First-principles data

We ran DFT (PBEsol) on orthorhombic Fe-Pt-Ni compound FePtNi₂ [Pmm2] (-0.75% uniaxial strain along [100]) and found that its net magnetic moment μ is 1.17 μ_B/atom.

When rhombohedral Bi₂RuFeO₆ (bismuth ruthenium iron oxide) [R3] is calculated with DFT (PBEsol), the net magnetic moment μ is 0.39 μ_B/atom.

We ran DFT (PBEsol) on Cr3SiO8 [Pmmm] (+0.8% uniaxial strain along [001]) and found that its net magnetic moment μ is 0.50 μ_B/atom.

We ran DFT (PBEsol) on MnFePdNi5 [Pmm2] and found that its net magnetic moment μ is 1.22 μ_B/atom.

We ran DFT (PBE) on tetragonal LaAgV₂O₆ (lanthanum silver vanadium oxide) [P4/mmm] (at 2 GPa) and found that its net magnetic moment μ is 0.19 μ_B/atom.

When rhombohedral CrGaO₃ (chromium gallium oxide) [R32] (+2.25% biaxial strain in the (0001) plane) is calculated with PBE+U, the net magnetic moment μ is 0.00 μ_B/atom.

When rhombohedral Co-Al compound CoAl [R3̄m] (spins alternating (11-20) planes) is calculated with DFT (PBE), the net magnetic moment μ is 0.00 μ_B/atom.

When tetragonal Fe-Pt compound FePt₃ [P4/mmm] (+1% biaxial strain in the (001) plane) is calculated with DFT (PBEsol), the net magnetic moment μ is 0.00 μ_B/atom. Experiment gives unstrained FePt3 (disordered fcc, Fm-3m) a saturation moment per atom of 1 μB (disordered by cold working, low temperature).